Calculated properties

When orthorhombic ordered Ta1.5Nb1.5Si2 [Amm2] (-1.6% biaxial strain in the (001) plane) is calculated with PET-OMat-S (machine-learned potential), the energy relative to the unstrained cell is 8.769 meV/atom and the mean in-plane stress, positive in tension is -5.600 GPa.
We ran PET-MAD-S 1.6 (machine-learned potential) on rhombohedral AlGaO3 [R3c] (-1% biaxial strain in the (0001) plane) and found that its energy relative to the unstrained cell is 3.052 meV/atom and its mean in-plane stress, positive in tension is -5.528 GPa.
When orthorhombic ordered Cd0.5Zn0.5Se0.5Te0.5 [Pmm2] (-0.8% biaxial strain in the (100) plane) is calculated with BLYP+D3, the energy relative to the unstrained cell is 0.951 meV/atom and the mean in-plane stress, positive in tension is -0.660 GPa.
We ran r2SCAN on a nanosheet of ordered AlSe0.5S0.5 (+3% biaxial strain in its plane) and found that its energy relative to the unstrained cell is 15.79 meV/atom and its mean in-plane stress, positive in tension is 2.923 N/m.
We ran r2SCAN on orthorhombic GeO6Si2 [C222] (+1% uniaxial strain along [001], other dimensions held) and found that its energy relative to the unstrained cell is 0.603 meV/atom and its uniaxial stress, positive in tension is 1.797 GPa.
We ran rSCAN on cubic ordered Ga0.75Al0.25N [P-43m] (-1% uniaxial strain along [111]) and found that its energy relative to the unstrained cell is 1.464 meV/atom and its uniaxial stress, positive in tension is -3.973 GPa.
We ran EAM (force field) on Co2Pt3Ni [C2/m] (-1.5% biaxial strain in the (001) plane) and found that its energy relative to the unstrained cell is 3.996 meV/atom and its mean in-plane stress, positive in tension is -3.380 GPa.
We ran PET-MAD-S 1.6 (machine-learned potential) on rhombohedral BiPtSb [R3] (-1% biaxial strain in the (0001) plane) and found that its energy relative to the unstrained cell is 2.492 meV/atom and its mean in-plane stress, positive in tension is -1.656 GPa.